Computed values

r2SCAN run on Pt3Ni2La (P6/mmm, no. 191) finished: La 5d contribution to N(EF) in states per eV per La atom = 0.29, La 4f contribution to N(EF) in states per eV per La atom = 0.052, Ni 3d contribution to N(EF) in states per eV per Ni atom = 0.93, Pt 5d contribution to N(EF) in states per eV per Pt atom = 0.56